Calculations on a surface O atom (bonded to H and 2 Al, and to Ga of the adsorbate; donating an H bond to O; 0.1 Å above the adsorbate-free surface's top heavy atom) beside intact adsorbed Ga(NMe2)3 on α-Al$_{2}$O$_{3}$ (0001) (hydroxylated, bridging OH: 15.3 nm⁻²) (areal coverage of 0.73 per square nanometer) with PBEsol ΔSCF on r2SCAN+rVV10 geometries (remark: its lab check passed, but had no case like this) yield an O 1s core ionization energy (relative to the vacuum level of the surface with no adsorbate, calibrated using one experimental peak) of 536.13 eV and an O 1s chemical shift referenced to the substrate's own O 1s line of 1.79 eV. Calculations on a surface O atom (bonded to 2 Hf, and to Ti of the adsorbate; 0.7 Å below the adsorbate-free surface's top heavy atom) beside the adsorbed product of the step O-H* + O-Ti(OiPr)3* → (O)2Ti(OiPr)2* + iPrOH (earlier: Ti(OiPr)4 binds at O-H and loses OiPr as iPrOH) on hydroxyl-covered monoclinic HfO$_{2}$(-111) with OH densities of 2.3 nm⁻² (terminal) and 2.3 nm⁻² (bridging) (areal coverage of 0.76 per square nanometer) with PBEsol ΔSCF on r2SCAN+rVV10 geometries (remark: its lab check passed, but had no case like this; the product may have lower forms) yield an O 1s core ionization energy (relative to the vacuum level of the surface with no adsorbate, calibrated using one experimental peak) of 535.18 eV and an O 1s chemical shift referenced to the substrate's own O 1s line of -0.17 eV.